RPBE on r2SCAN geometries run on ZrSi2 [Cmcm], Pd in an interstitial position (remark: not checked against measurements) finished: solution energy (against bulk Pd) = -0.08 eV
PBEsol on r2SCAN geometries run on ZrB2 [P6/mmm], Bi dopant on a Zr site (remark: not checked against measurements; may not be converged with the cell's size) finished: solution energy (against bulk Bi and bulk Zr) = 8.11 eV
PBEsol on r2SCAN geometries run on an extra Ru atom in amorphous ZnSnO3, charge +4, Fermi level at mid-gap, mean over cells' lowest sites (remark: not checked against measurements; a learned potential made the glass; charge or spin leaves the guest in some cells; an electronic state is unsure) finished: solution energy (against bulk Ru) = -1.07 eV, solution energy (against a free Ru atom) = -8.84 eV
r2SCAN+rVV10 on r2SCAN geometries run on extra Sn atom in organosilicate low-k glass (SiCOH) with one methyl group bonded to each Si, charge state q = 0, lowest-energy site per supercell, averaged over supercells (remark: not checked against measurements; the glass is a bond-switching model) finished: solution energy (against bulk Sn) = 2.09 eV, solution energy (against a free Sn atom) = -1.30 eV
r2SCAN+rVV10 on rescaled r2SCAN geometries run on TiAlN2 [I41/amd], C trapped at a vacancy of N, C next to 3 Al and 3 Ti, including the vacancy's formation, C taken from diamond, removed N referred to the pure element (remark: not checked against measurements) finished: solution energy (without zero-point energy) = 2.24 eV
PBEsol on rescaled r2SCAN geometries run on Pt [Fm-3m], P–vacancy complex, P coordinated by 8 Pt, vacancy formation energy included, P referenced to gas-phase P2 (remark: not checked against measurements; run without spin, though r2SCAN would give the crystal moments) finished: solution energy (without zero-point energy) = -1.18 eV, solution energy (with zero-point energy from r2SCAN) = -1.17 eV
optB86b-vdW on r2SCAN geometries run on HfN [Fm-3m], Be in an interstitial position (remark: not checked against measurements; it pushes an atom of N off its site) finished: solution energy (against bulk Be) = 5.08 eV
RPBE on r2SCAN geometries run on WN [Pm-3m], Ir on N's site, rich limits set by the pure elements or spontaneous vacancies, ignoring other compounds (remark: not checked against measurements) finished: solution energy (W-rich, Ir from bulk Ir) = 3.18 eV, solution energy (N-rich, Ir from bulk Ir) = 3.66 eV
r2SCAN+rVV10 on rescaled r2SCAN geometries run on TaB2 [P6/mmm], V_Ta–Cl complex, Cl coordinated by 10 B and 2 Ta, vacancy formation energy included, Cl from HCl releasing H2, removed Ta referenced to elemental Ta (remark: not checked against measurements; the real crystal is probably full of vacancies, unlike this ideal one) finished: solution energy (without zero-point energy) = 7.73 eV, solution energy (with zero-point energy from r2SCAN) = 7.73 eV
optB86b-vdW on r2SCAN geometries run on Ti5Si3 [P63/mcm], Hf on Si's site (remark: not checked against measurements) finished: solution energy (against bulk Hf and bulk Si) = 3.84 eV
r2SCAN+rVV10 on rescaled r2SCAN geometries run on TiAl3 [I4/mmm], interstitial P, most stable site, P next to 5 Al and 4 Ti, host Al displaced off the lattice sites, P taken from PH3 with release of H2 (remark: not checked against measurements) finished: solution energy (without zero-point energy) = 1.27 eV, solution energy (with zero-point energy from r2SCAN) = 1.09 eV
PBEsol on r2SCAN geometries run on TiC [Fm-3m], K dopant on a Ti site (remark: not checked against measurements) finished: solution energy (against bulk K and bulk Ti) = 11.70 eV
PBEsol on r2SCAN geometries run on RuSi [Pm-3m], Re in an interstitial position (remark: not checked against measurements; it pushes an atom of Ru off its site) finished: solution energy (against bulk Re) = 7.79 eV
r2SCAN run on CoSi2 [Fm-3m], V_Si–O complex, O coordination: 1 Si + 2 Co, incl. E_f(V_Si) vs. elemental Si, O source: H2O, H2 released (remark: not checked against measurements) finished: solution energy (without zero-point energy) = 3.37 eV, solution energy (with zero-point energy) = 3.15 eV
PBEsol on r2SCAN geometries run on TiN [Fm-3m], Os dopant on a N site (remark: not checked against measurements) finished: solution energy (against bulk Os and N2) = 9.74 eV
PBEsol on r2SCAN geometries run on interstitial Mg in amorphous Ni60Nb40, starting positions at the largest voids, after relaxation, mean over sites (remark: not checked against measurements; a learned potential made the glass) finished: solution energy (against bulk Mg) = 1.15 eV
r2SCAN run on NiSi2 [Fm-3m], Re on Ni's site (remark: not checked against measurements) finished: solution energy (against bulk Re and bulk Ni) = 0.45 eV
r2SCAN run on Mo3Si [Pm-3n], Cu on Mo's site, rich limits set by the pure elements or spontaneous vacancies, ignoring other compounds (remark: not checked against measurements) finished: solution energy (Mo-rich, Cu from bulk Cu) = 1.97 eV, solution energy (Si-rich, Cu from bulk Cu) = 1.53 eV
PBEsol on r2SCAN geometries run on interstitial Mo in amorphous TiSi2O6, charge state q = 0, lowest-energy site per supercell, averaged over supercells (remark: not checked against measurements; a learned potential made the glass; charge or spin leaves the guest in some cells; an electronic state is unsure) finished: solution energy (against bulk Mo) = 2.92 eV, solution energy (against a free Mo atom) = -4.20 eV
optB86b-vdW on r2SCAN geometries run on RhSi [Pnma], Co on Si's site, rich limits set by the pure elements or spontaneous vacancies, ignoring other compounds (remark: not checked against measurements) finished: solution energy (Rh-rich, Co from bulk Co) = 1.40 eV, solution energy (Si-rich, Co from bulk Co) = 2.97 eV
RPBE on r2SCAN geometries run on Ni2Si [Pnma], Cd dopant on a Ni site, lowest-energy inequivalent site (remark: not checked against measurements) finished: solution energy (against bulk Cd and bulk Ni) = 2.58 eV
DD-PBE0 on r2SCAN geometries run on interstitial Sb in amorphous AlN, charge state q = 0, lowest-energy site per supercell, averaged over supercells (remark: not checked against measurements; a learned potential made the glass; charge or spin leaves the guest in some cells; the glass settled further in some cells) finished: solution energy (against a free Sb atom) = 0.67 eV
DD-PBE0 on r2SCAN geometries run on interstitial Ir in amorphous GeO2, q = +2 e, Fermi level in mid-gap, arithmetic mean over the global-minimum sites of the cells (remark: not checked against measurements; a learned potential made the glass) finished: solution energy (against a free Ir atom) = -3.39 eV
RPBE on r2SCAN geometries run on Ni3Si [Pm-3m], Os dopant on a Si site, chemical-potential range limited by precipitation of the pure elements or by vacancies forming spontaneously, without other compounds as competing phases (remark: not checked against measurements) finished: solution energy (Ni-rich, Os from bulk Os) = 1.28 eV, solution energy (Si-rich, Os from bulk Os) = 2.99 eV